According to r2SCAN+SOC, a neutral Al-site vacancy in MgPt9Al2 (P4/mmm) (48 atoms per supercell) has a DOS near E_F (about ±0.4 eV) of 0.681 states/eV per atom.

According to r2SCAN+SOC, a neutral Pt vacancy in Pt2Pd (I4/mmm) (27-atom cell) has a DOS near E_F (about ±0.4 eV) of 1.370 states/eV per atom.

According to HSE06, neutral Co on the Rh site (site 2 of 2) in Rh2CoAl4 (P4/mmm) (28 atoms per supercell) has a DOS near E_F (about ±0.4 eV) of 0.303 states/eV per atom.

According to HSEsol, Hf3NbTi2C6 (C2/m) has a DOS near E_F (about ±0.4 eV) of 0.142 states/eV per atom.

According to r2SCAN+SOC, a Bi atom occupying a Sn lattice site in Ag2HgSnSe2Te2 (Fmm2) (site fraction 1/4) has a DOS near E_F (about ±0.4 eV) of 0.264 states/eV per atom.

At the HSE06 level, a Ga atom occupying an Al lattice site (14-fold site) in IrCuAl2 (Cmme) (site fraction 1/24) shows a DOS near E_F (about ±0.4 eV) of 0.066 states/eV per atom.

At the r2SCAN level, ScPtGa (P31m) shows a DOS near E_F (about ±0.4 eV) of 0.550 states/eV per atom.

According to HSE06, a Hf atom occupying a Ti lattice site (next to 4 Co, 1 Ir and 9 Ti) in Ti4IrCo (P4/mmm) (site fraction 1/16) has a DOS near E_F (about ±0.4 eV) of 0.495 states/eV per atom, a near-E_F spin polarization of 4.44 %, a M_tot per cell of 2.558 μB and a maximum spin magnetic moment on a single atom of 1.633 μB.

At the r2SCAN level, Ru2SnPb3 (Fmm2) shows a DOS near E_F (about ±0.4 eV) of 0.765 states/eV per atom, a G_VRH of 49.15 GPa, a Young's modulus (Voigt–Reuss–Hill average) of 128.0 GPa, a ΔH_mix relative to RuSn2 (I4/mcm) and RuPb2 (I4/mcm) of 13.80 meV atom⁻¹, a ν (Hill average) of 0.302 and a longitudinal wave velocity of the polycrystalline aggregate of 3.759 km/s.

At the LDA (VWN) level, 1T-NbTe2 (P-3m1) shows a DOS near E_F (about ±0.4 eV) of 0.608 states/eV per atom.

At the BEEF-vdW level, a neutral Ta vacancy in TiTa2Mo5 (I4/mmm) (32-atom cell) shows a DOS near E_F (about ±0.4 eV) of 0.874 states/eV per atom.

According to r2SCAN, a neutral Sc vacancy (site 3 of 3) in Sc8C5 (C2/m) (26-atom cell) has a DOS near E_F (about ±0.4 eV) of 0.360 states/eV per atom.